Simulation summary

When RuNi5 [Amm2] is calculated with DFT-r2SCAN, the calculated band gap Eg is 0.00 eV.